Calculations on AgInSnTe3Se [P1] with r²SCAN yield a lowest optical phonon frequency at Γ (imaginary shown as negative) of 39.96 cm⁻¹.

Calculations on Ag2HgPbTe4 [I-42m] with LDA yield a D(E) averaged from about 0.2 eV below to about 0.2 eV above E<sub>F</sub> of 0.293 states/eV per atom.

With PET-OMAD-S (machine-learned potential), we obtain for L12 Rh<sub>3</sub>Ti (remark: without LO-TO splitting) a highest phonon wavenumber at q = 0 (without LO–TO splitting) of 222 cm⁻¹.

With r²SCAN, we obtain for BeCd<sub>3</sub>Te<sub>4</sub> [I-42m, #121] a lowest optical phonon frequency at Γ (imaginary shown as negative) of 41.95 cm⁻¹, a mean phonon thermal conductivity κ<sub>ph</sub> at a temperature of 300 K of 4.617 W/m-K, a lattice thermal conductivity κ<sub>⊥</sub> (normal to c) at 300 K of 4.848 W/m-K, a lattice thermal conductivity in the c direction at 300 K of 4.155 W/m-K and an average lattice thermal conductivity of the isotopically pure crystal at 300 K of 4.718 W/m-K.